First-principles data

gaseous CF3CHO; PBE0-D3(BJ); C-O interatomic distance 1.19 Å; C-H interatomic distance 1.11 Å; C-C distance 1.54 Å; d_min(C-F) 1.320 Å; max. C-F bond length 1.34 Å